Calculated properties

Crystal	Case	Functional	Remark	Result
clean amorphous HfO2 surface	etch step *HfBr + HBr(g) → *HfBr-Br + H (on 1 O) (HBr splitting its H-Br bond; once the site has reacted with 1 HBr), surface unit cell of 1.19 nm²	ωB97M-V//r²SCAN+rVV10	not checked against measurements; a barrierless path may exist; a lower path may exist; one patch of a glass that a learned potential made; the product is barely a minimum	reverse activation energy 0.02 eV
Si(100)-(2×1):Br with one Br per dimer atom	etch step (*Si)2(*SiBr)SiBr + H2O(g) → (*Si)2(*SiBr)Si(OH) + HBr(g) (H2O replacing Br), 1.18 nm² supercell	HSE06-D3(BJ)//r²SCAN+rVV10	r2SCAN+rVV10 missed its lab check on barriers; a higher saddle may lie on the way; the saddle covers only a later part of the step; the saddle covers only part of the step; the saddle may be that of another motion	reverse activation energy relative to the adsorbed products 0.64 eV
hydroxyl-covered (0001) face of hexagonal La2O3 with an areal density of 10.0 OH nm⁻²	reaction O-Zr(NEtMe)3* + H2O → O-Zr(NEtMe)2(OH)* + HNEtMe (co-reactant's ligand exchange; following O-H* + Zr(NEtMe)4 → O-Zr(NEtMe)3* + HNEtMe; the grafted Zr is bonded to one O and one OH of the surface), surface cell area 1.20 nm²	r²SCAN+rVV10	this method missed its lab check on barriers; a higher saddle may lie on the way; the barrier may be largely the molecule's release from another site; the saddle covers only a later part of the step; the saddle covers only part of the step	reverse activation energy from the adsorbed products 0.70 eV
Ge dangling bond backed by two Si and one Ge near the interface of SiO2 on relaxed Si0.25Ge0.75(001)	0.9 Å into the Si0.25Ge0.75 from interface 1, total charge 0, reaction: Ge-H + H2O → Ge-OH + H2	RPBE	one path at one site in one model; an end point may not be fully relaxed; the products have a lower arrangement; not checked against measurements	reverse activation energy 0.74 eV